compound & space group & functional & C33 [GPa] & C44 [GPa] & ν_H & v_L (polycrystal) [km s⁻¹] & v_t (polycrystal) [km s⁻¹] & θ_D from the mean sound velocity [K] \\
\hline
MgHfTe2 & P63/mmc & PBEsol & 114.8 & 49.25 & 0.288 & 3.866 & 2.109 & 241.8 \\
La3PdNi2 & P4/mmm & r²SCAN & 115.2 & 8.77 & 0.399 & 3.413 & 1.398 & 165.9 \\